Computed values

Crystal; Symmetry; System; Method; Calculated band gap [eV]
ordered Sn0.5Ge0.25Si0.25O2; Cmmm, no. 65; +1.5% uniaxial strain along [010], other dimensions held; HSE06@PBE; 3.15